Calculated properties

Compound  Symmetry  Case  Method  Remark  Result  expt.
SiGe₂N₄  P2₁/m, monoclinic  -  LDA  -  hole mass (harmonic mean over directions) 1.220 m_e  -
AuCuSn₂ (11-20) surface  P-3m1, trigonal  4.3 Å thick film  PBE  -  surface energy 0.61 J/m²  -
NbWSi₄ (100) surface  C2/m, monoclinic  4.0 Å thick film  PBEsol  -  work function 4.41 eV  -
BeZnO₂ (110) surface  I-42d, tetragonal  4.6 Å thick film  HSE06@PBE  -  electron affinity 3.23 eV  -
breithauptite (nickel antimonide)  P6₃/mmc, hexagonal  (11-20) surface, 7.8 Å thick film  r²SCAN  -  density of states within about 0.4 eV of the Fermi level 0.575 states/eV per atom  -
CrO₂ (chromium dioxide)  -  (001) thin film, ca. 7 Å thick, outermost oxygen exchanged for selenium  PBEsol  -  mean distance to the nearest neighbour 1.909 Å; height between the outermost atoms 8.038 Å; distance from a replaced site to the nearest atom of the rest of the film 2.165 Å  -
VWN₂  P-6m2, hexagonal  -  PET-MAD-S 1.6 (machine-learned potential)  -  shear modulus (Hill average) 179.2 GPa; Young's modulus (Hill average) 449.8 GPa; elastic constant C11 541.3 GPa; elastic constant C12 199.4 GPa; elastic constant C13 149.4 GPa; elastic constant C33 678.0 GPa  -
TiTaSi₄ (010) surface  Amm2, orthorhombic  7.1 Å thick film  PBE  doubtful: it includes the strain energy of another functional's geometry  surface energy 1.73 J/m²  -
Zr₄Co₇Ge₆  Im-3m, cubic  Ti-on-Zr substitution, 1 out of 8  PBE  -  density of states within about 0.4 eV of the Fermi level 0.557 states/eV per atom  -
Cs2PtC2  P-3m1  (11-20) surface, 11.5 Å film  PBEsol  -  surface energy 0.32 J/m²  -
alpha-Ti  P63/mmc  (0001) surface, 9.2 Å film  PBE  doubtful: it includes the strain energy of another functional's geometry  surface energy 2.00 J/m²  Ti (P63/mmc): mean surface energy 1.7 J/m²
Hg4ZnSeTe4  R3m  (11-20) surface, 6.7 Å film  PBEsol  -  ionization energy 5.03 eV  -
berndtite (tin disulfide)  P-3m1, trigonal  2D slab, number of layers: 1  PET-MAD-S 1.6+D3(BJ) (machine-learned potential)  -  cleavage energy 0.29 J/m²  -
beta-silicon nitride (0001) surface  P6₃/m, hexagonal  7.3 Å thick film  LDA  -  electron affinity 4.19 eV  Si3N4 (amorphous): electron affinity 2 eV
Mg₂ZrO₄  Imma, orthorhombic  La-on-Zr substitution, 1 out of 4  PBEsol  -  lattice constant a 6.122 Å; lattice constant b 6.474 Å; lattice constant c 8.629 Å; mean distance from the doped site to its 6 nearest neighbours 2.304 Å; change in volume per atom 3.642 %  -
W₃MoN₄  P-6m2, hexagonal  F-on-N substitution (next to 6 W), 1 out of 12  r²SCAN  -  density of states within about 0.4 eV of the Fermi level 0.412 states/eV per atom  -
In₃AsP₂ (110) surface  P4mm, tetragonal  8.5 Å thick film  PBE  -  density of states at the Fermi level 0.382 states/eV per atom  -
Sn₂Pb₃Se₄Te  I4mm, tetragonal  neutral antisite Te on the Pb sublattice (next to 2 Se and 4 Te), 30 atoms per supercell  PBE  doubtful: the moment doesn't fit the electron count, so bands are partly filled on this k-mesh  net spin moment of the cell 0.879 μB; largest spin moment on one atom 0.417 μB  -
LiNbO2  P63/mmc  F substituting for O, 1 in 16  r²SCAN+D3(BJ)-ATM  -  substitution energy 1.94 eV  -
ZnN2O6  Pa-3  Al substituting for Zn, 1 in 4  PBEsol  -  lattice constant a 7.399 Å; mean distance from the doped site to its 6 nearest neighbours 1.904 Å; change in volume per atom -3.981 %  -
MgZnO₂ (11-20) surface  R-3m, rhombohedral  4.6 Å thick film  PBE  -  mean distance to the nearest neighbour 2.034 Å; distance between the film's outermost nuclei 2.954 Å; shortest distance between two atoms 2.007 Å  -
SbGe₂  P2, monoclinic  -  PBE  -  density of states within about 0.4 eV of the Fermi level 0.471 states/eV per atom  -
Ti₂SiGe  C2/m, monoclinic  neutral antisite Si on the Ti sublattice, 28 atoms per supercell  r²SCAN  doubtful: the cell's symmetry or starting geometry may have kept it from a lower structure  mean outward shift of the defect site's first shell of neighbours 0.021 Å; largest shift of a host atom 0.271 Å  -
In5AlN6  P3m1  As substituting for N (site 1 of 6), 1 in 18  r²SCAN  -  substitution energy 1.41 eV  -